First-principles data

* orthorhombic In3AsSe2S (Pmn2_1, #31): r²SCAN+rVV10 band centre from the valence band top (filled shells, As 4p) -2.86 eV, electrons per atom (filled shells, Se 4p) 4.5, band centre from the valence band top (filled shells, Se 4p) -2.43 eV, electrons per atom (filled shells, S 3p) 4.6, band centre from the valence band top (filled shells, S 3p) -3.27 eV
* monoclinic Ag2TeI8 (C2/m, #12): r²SCAN+rVV10 band centre from the valence band top (filled shells, I 5p) -1.84 eV
* triclinic HgGa2TeS3 (P1, #1): r²SCAN+rVV10 band centre from the valence band top (filled shells, Te 5s) -10.43 eV, electrons per atom (filled shells, Te 5p) 4.3, band centre from the valence band top (filled shells, Te 5p) -1.93 eV, electrons per atom (filled shells, S 3p) 4.7, band centre from the valence band top (filled shells, S 3p) -2.65 eV
* monoclinic BaLaCuTe3 (P2_1/m, #11): r²SCAN+rVV10 band centre from the valence band top (filled shells, Cu 3d) -1.96 eV, electrons per atom (filled shells, Te 5s) 1.7, band centre from the valence band top (filled shells, Te 5s) -10.67 eV, electrons per atom (filled shells, Te 5p) 4.9, band centre from the valence band top (filled shells, Te 5p) -2.32 eV
* Ba3Ga2As4 (C2/c): r²SCAN+rVV10 band centre from the valence band top (filled shells, As 4s) -9.99 eV, electrons per atom (filled shells, As 4p) 4.3, band centre from the valence band top (filled shells, As 4p) -1.86 eV
* Ag2BiSbSe4 (Imma): r2SCAN band centre from the valence band top (filled shells, Sb 5s) -8.73 eV, electrons per atom (filled shells, Sb 5p) 2.4, electrons per atom (filled shells, Se 4p) 4.6, band centre from the valence band top (filled shells, Se 4p) -3.18 eV
* orthorhombic CaYCuTeS2 (Cmcm, #63): r2SCAN band centre from the valence band top (filled shells, Te 5p) -2.88 eV, electrons per atom (filled shells, S 3p) 5.0, band centre from the valence band top (filled shells, S 3p) -3.59 eV
* Rb2Tl3GaBr6 (C2/m): r²SCAN+rVV10 band centre from the valence band top (filled shells, Ga 4s) -3.06 eV, electrons per atom (filled shells, Ga 4p) 0.9, electrons per atom (filled shells, Br 4p) 5.5, band centre from the valence band top (filled shells, Br 4p) -1.89 eV
* trigonal CsYCdI6 (P312, #149): r²SCAN+rVV10 band centre from the valence band top (filled shells, I 5p) -1.10 eV
* rhombohedral ZnIn2S4 (R3m, #160): r²SCAN+rVV10 band centre from the valence band top (filled shells, S 3p) -3.16 eV
* RbPaBr5 (C2/c): r²SCAN+rVV10 band centre from the valence band top (filled shells, Br 4p) -3.32 eV
* orthorhombic LaCrTe3 (Pnma, #62): r²SCAN+rVV10 band centre from the valence band top (filled shells, Te 5s) -11.49 eV, electrons per atom (filled shells, Te 5p) 4.5, band centre from the valence band top (filled shells, Te 5p) -3.14 eV
* CsK2PuCl6 (R3): r²SCAN+U band centre from the valence band top (filled shells, Pu 5f) -0.55 eV, electrons per atom (filled shells, Cl 3p) 5.6, band centre from the valence band top (filled shells, Cl 3p) -2.55 eV
* orthorhombic In(SH)Se (Cmc2_1, #36): r²SCAN+rVV10 band centre from the valence band top (filled shells, Se 4p) -1.99 eV, electrons per atom (filled shells, S 3p) 4.5, band centre from the valence band top (filled shells, S 3p) -3.15 eV
* trigonal Ac2SeS2 (P-3m1, #164): r²SCAN+rVV10 band centre from the valence band top (filled shells, S 3p) -1.61 eV
* monoclinic KAuPSeS2 (C2/m, #12): r²SCAN+rVV10 band centre from the valence band top (filled shells, Se 4p) -1.71 eV, electrons per atom (filled shells, S 3p) 4.6, band centre from the valence band top (filled shells, S 3p) -3.17 eV
* KLi2CeI6 (R3): r²SCAN+U band centre from the valence band top (filled shells, I 5p) -1.45 eV
* monoclinic Tl3Sc2US6 (C2/m, #12): r2SCAN band centre from the valence band top (filled shells, U 5f) -0.36 eV, electrons per atom (filled shells, S 3p) 4.7, band centre from the valence band top (filled shells, S 3p) -3.66 eV
* rhombohedral Ba3LaBiS6 (R-3c, #167): r²SCAN+rVV10 band centre from the valence band top (filled shells, Bi 6s) -9.48 eV, electrons per atom (filled shells, Bi 6p) 2.2, electrons per atom (filled shells, S 3p) 5.1, band centre from the valence band top (filled shells, S 3p) -1.79 eV
* orthorhombic KPaSe4 (Cmme, #67): r²SCAN+rVV10 band centre from the valence band top (filled shells, Se 4p) -2.85 eV
* orthorhombic K3LuAs2 (Ibam, #72): r²SCAN+rVV10 band centre from the valence band top (filled shells, As 4s) -9.18 eV, electrons per atom (filled shells, As 4p) 4.4, band centre from the valence band top (filled shells, As 4p) -1.02 eV
* orthorhombic Ba2Pa(SH)S4 (Cmc2_1, #36): r²SCAN+rVV10 band centre from the valence band top (filled shells, H 1s) -5.45 eV, electrons per atom (filled shells, S 3p) 4.8, band centre from the valence band top (filled shells, S 3p) -1.61 eV
* RbTeS3 (P-1): r²SCAN+rVV10 band centre from the valence band top (filled shells, S 3p) -2.27 eV
* tetragonal Li2AgAsSe4 (I-4, #82): r²SCAN+rVV10 band centre from the valence band top (filled shells, Se 4p) -2.13 eV
* triclinic KY2CuBr8 (P-1, #2): r²SCAN+rVV10 band centre from the valence band top (filled shells, Br 4p) -3.01 eV
* monoclinic SrGa2As2 (P2/m, #10): r2SCAN band centre from the valence band top (filled shells, As 4p) -3.01 eV
* rhombohedral BaAcSbTe (R3m, #160): r²SCAN+rVV10 band centre from the valence band top (filled shells, Sb 5s) -7.66 eV, electrons per atom (filled shells, Sb 5p) 4.3, band centre from the valence band top (filled shells, Sb 5p) -0.77 eV, electrons per atom (filled shells, Te 5s) 1.7, band centre from the valence band top (filled shells, Te 5s) -10.43 eV, electrons per atom (filled shells, Te 5p) 4.9
* monoclinic Tl6I5Br (C2/m, #12): r²SCAN+rVV10 band centre from the valence band top (filled shells, Br 4p) -2.21 eV
* tetragonal ordered AlSb0.5P0.5 (I-42d, #122): r²SCAN+rVV10 band centre from the valence band top (filled shells, P 3p) -3.13 eV
* NaTlBaCl6 (P312): r²SCAN+rVV10 band centre from the valence band top (filled shells, Cl 3p) -0.83 eV
* triclinic OsSi4As4 (P1, #1): r2SCAN band centre from the valence band top (filled shells, As 4p) -3.73 eV
* K2UBr6 (P-31m): r²SCAN+rVV10 band centre from the valence band top (filled shells, Br 4p) -2.46 eV